r2SCAN+rVV10 gives a free-standing (110) film of 7 cation layers cut from polar orthorhombic (Pca21) ZrO2 (polar axis c, bare) (remark: not checked against measurements) a mean bond length in cation layer 1 (counted from the face with the higher vacuum level) of 2.043 Å, a mean bond length in cation layer 2 (counted from the face with the higher vacuum level) of 2.148 Å, a mean bond length in cation layer 3 (counted from the face with the higher vacuum level) of 2.147 Å, a mean bond length in cation layer 4 (counted from the face with the higher vacuum level) of 2.148 Å, a mean bond length in cation layer 5 (counted from the face with the higher vacuum level) of 2.144 Å and a mean bond length in cation layer 6 (counted from the face with the higher vacuum level) of 2.143 Å.